DFT results

Crystal; Symmetry; Theory; Result
La4RuIrAg2 intermetallic; Pm; HSE06; density of states within about 0.4 eV of the Fermi level 0.544 states/eV per atom
ordered CaHf0.5Zr0.5SbP; P2/m; PBEsol; "density of states within about 0.4 eV of the Fermi level 0.212 states/eV per atom; shear modulus (Hill average) 40.92 GPa; Young's modulus (Hill average) 102.7 GPa; highest zone-centre vibration of the computed cell 272.1 cm⁻¹; energy of mixing from Ca2HfZrSb4 and Ca2HfZrP4 in the P2/m structure 112.8 meV/atom; Poisson's ratio (Hill average) 0.255"